compound  symmetry  system  theory  remark  result  measured
MnO2  I4/m  no spin  PBE+U  -  computed band gap Eg 0.00 eV  MnO2 (α, I4/m): band gap 1.3 eV
tetragonal Au1 I6 In1 K2  P4/mmm  -  LDA  doubtful: it includes the strain energy of another functional's geometry  formation enthalpy -0.98 eV atom⁻¹  -
zinc-blende ZnTe  -  +2.4% (001) biaxial strain  WC  -  hole effective mass mh* harmonically averaged over directions 0.143 m0  unstrained ZnTe (zinc blende, F-43m): hole mass 0.6 m_e (single value)
monoclinic Co1 Ni1 Si4  C2/m  +1% (001) biaxial strain  LDA  doubtful: the average over energy may be far from the value at the Fermi level itself, and can even change the other way  electronic density of states near the Fermi level (within about 0.4 eV) 0.185 states/eV per atom  -